Within r2SCAN+rVV10, RuO4 adsorbed on a full inhibitor layer of octylphosphonic acid (bound by OctPO3H2 → PC8H18O3* + ½ H2; 5.0 per nm²) on bare (100) face of TiN (1.78 nm² supercell) (remark: its electronic state is in doubt) is found to have a shortest distance from the molecule's O to an inhibitor's H of 1.57 Å, a minimum interatomic distance between O of the adsorbed molecule and Ti of the substrate surface of 1.82 Å, a precursor Ru height above the top non-hydrogen atom of the undisturbed layer of -9.1 Å and a net molecular charge in the adsorbed state (Bader partitioning) of -1.78 e.
Within r2SCAN+rVV10, Hf(NO3)4 adsorbed on a full inhibitor layer of butanethiol (bound by BuSH → C4H9S* + ½ H2; 6.1 per nm²) on clean W(110) (1.48 nm² supercell) (remark: the adsorbed precursor is ionized, so this holds only at about one per cell) is found to have a shortest distance from the molecule's O to an inhibitor's H of 2.54 Å, a precursor Hf height above the top non-hydrogen atom of the undisturbed layer of 3.8 Å and a net molecular charge in the adsorbed state (Bader partitioning) of -0.43 e.
Hf(NO3)4 adsorbed on a full inhibitor layer of aniline (bound by aniline + OH* → C6H6N* + H2O; 4.2 per nm²), less one molecule per cell, on amorphous HfO2 with 6.7 OH per 100 Å² of surface (1.19 nm² supercell) was studied in r2SCAN+rVV10 (remark: one patch of a glass that a learned potential made), where its shortest distance from the molecule's O to an inhibitor's H equals 2.48 Å, its precursor Hf height above the top non-hydrogen atom of the undisturbed layer equals 0.1 Å and its net molecular charge in the adsorbed state (Bader partitioning) equals -0.08 e.
Tricarbonyl(trimethylenemethane)ruthenium adsorbed on a full inhibitor layer of benzenethiol (bound by PhSH → C6H5S* + ½ H2; 1.9 per nm²) on clean Ru(0001) (1.57 nm² supercell) was studied in r2SCAN+rVV10, where its shortest distance from the molecule's O to an inhibitor's H equals 2.58 Å, its precursor Ru height above the top non-hydrogen atom of the undisturbed layer equals 3.7 Å and its net molecular charge in the adsorbed state (Bader partitioning) equals -0.02 e.
Within r2SCAN+rVV10, dicarbonyl(cyclopentadienyl)(ethyl)ruthenium adsorbed on a full inhibitor layer of aniline (bound by aniline → C6H6N* + ½ H2; 5.4 per nm²), less one molecule per cell, on clean Cu(111) (1.48 nm² supercell) is found to have a shortest distance from the molecule's O to an inhibitor's H of 2.52 Å, a precursor Ru height above the top non-hydrogen atom of the undisturbed layer of 3.5 Å and a net molecular charge in the adsorbed state (Bader partitioning) of -0.02 e.
Within r2SCAN+rVV10, MoO2Cl2 adsorbed on a full inhibitor layer of pinacolborane (bound by HBpin → BC6H12O2* + ½ H2; 2.6 per nm²) on clean Mo(110) (1.54 nm² supercell) (remark: the adsorbed precursor is ionized, so this holds only at about one per cell) is found to have a shortest distance from the molecule's O to an inhibitor's H of 2.40 Å, a precursor Mo height above the top non-hydrogen atom of the undisturbed layer of 1.6 Å and a net molecular charge in the adsorbed state (Bader partitioning) of -0.62 e.